At the ωB97M-V/SMD//B3LYP-D4 level, Ge-O bond breaking by HF(aq) plus H₃O⁺(aq) in GeO₂ modeled as a Ge(OH)F₂-OGe(OH)₃ cluster (3 further explicit waters, etchant at 1 mol/L, its parts already together, associative path) (remark: this method missed its lab check) shows a Gibbs energy of activation at 25 °C taken as the largest increase from the reactants or any preceding minimum on or off the reaction path of 42.6 kJ mol⁻¹ and a log10 of the Eyring rate constant per bond (s⁻¹) at 25 °C and 1 M preassociated etchant of 5.3.
At the r2SCAN-D4/SMD//B3LYP-D4 level, Si–H bond cleavage in Si(OH)₂F-H by OH⁻ in aqueous solution (3 further explicit waters, etchant at 1 mol/L, an alternative to the lowest path found, associative path) (remark: this method missed its lab check) shows an overall free-energy barrier ΔG‡ (25 °C, largest climb from the reactants or any earlier minimum) of 43.2 kJ mol⁻¹.
At the PBE0-D3(BJ)/SMD//B3LYP-D4 level, the aqueous cleavage of the Ga-O bond of Ga(OH)2(H2O)-OSn(OH)3 (a cluster model of an oxide of In, Ga, Zn or Sn, such as IGZO or ITO) by H2O2 (keeping its O-O bond) (3 further explicit waters, etchant at 1 mol/L, a path on which the metal first binds the new group) (remark: this method missed its lab check; the metal has fewer neighbors than in many solids, so may react far more easily than its film; the metal may hold too few waters; ωB97M-V's barriers on metals are below measured ones; forms with a further bridge, which can be much lower, were left out) shows an overall free-energy barrier ΔG‡ (25 °C, largest climb from the reactants or any earlier minimum) of 57.1 kJ mol⁻¹ and a log10 k (Eyring, per bond, k in s⁻¹, 25 °C, 1 M etchant) of 2.8.
According to r2SCAN-D4/SMD//B3LYP-D4, hydrolysis of SiH₂(GeH₃)–GeH₃ (a cluster mimicking SiGe) at the Si–Ge bond promoted by H₃PO₄(aq) (3 further explicit waters, etchant at 1 mol/L, direct path with no adduct) (remark: this method missed its lab check; ωB97M-V's barriers for Ge and SiGe are far above those from measured etch rates) has an overall free-energy barrier ΔG‡ (25 °C, largest climb from the reactants or any earlier minimum) of 131.1 kJ mol⁻¹ and a log10 k (Eyring, per bond, k in s⁻¹, 25 °C, 1 M etchant) of -10.2.
At the r2SCAN-D4/SMD//B3LYP-D4 level, aqueous Si–N bond hydrolysis in the silicon nitride model cluster Si(NH₂)₂(OH)-NHSiH₃ with assistance from H₂PO₄⁻ (3 further explicit waters, etchant at 1 mol/L, an alternative to the lowest path found, associative path) (remark: this method missed its lab check; ωB97M-V's Si-N barriers are far below those from measured etch rates) shows an overall free-energy barrier ΔG‡ (25 °C, largest climb from the reactants or any earlier minimum) of 37.7 kJ mol⁻¹.
According to ωB97M-V/C-PCM//B3LYP-D4, the aqueous oxidation of the Si-Sb bond of SiH2(OH)-SbH2 (a cluster model of antimony-doped silicon) by HO2⁻ (3 further explicit waters, etchant at 1 mol/L, multistep oxidation) (remark: this method missed its lab check) has an overall free-energy barrier ΔG‡ (25 °C, largest climb from the reactants or any earlier minimum) of 32.7 kJ mol⁻¹ and a log10 k (Eyring, per bond, k in s⁻¹, 25 °C, 1 M etchant) of 7.1.
According to PBE0-D3(BJ)/SMD//B3LYP-D4, Si–N bond scission by aqueous HF/CH3COOH in the SiN_x model cluster SiF₃-NHSiH₃ (3 further explicit waters, etchant at 1 mol/L, its parts already together, associative path) (remark: this method missed its lab check; ωB97M-V's Si-N barriers are far below those from measured etch rates) has an overall free-energy barrier ΔG‡ (25 °C, largest climb from the reactants or any earlier minimum) of 39.5 kJ mol⁻¹ and a log10 of the Eyring rate constant per bond (s⁻¹) at 25 °C and 1 M preassociated etchant of 5.9.
According to ωB97M-V/C-PCM//B3LYP-D4, the aqueous cleavage of the Ge-H bond of GeF3-H by F⁻ (3 further explicit waters, etchant at 1 mol/L, a second alternative to the lowest path found, associative path) (remark: this method missed its lab check; rough, as a constrained structure stands in for a saddle; ωB97M-V's barriers for Ge and SiGe are far above those from measured etch rates) has an overall free-energy barrier ΔG‡ (25 °C, largest climb from the reactants or any earlier minimum) of 97.5 kJ mol⁻¹.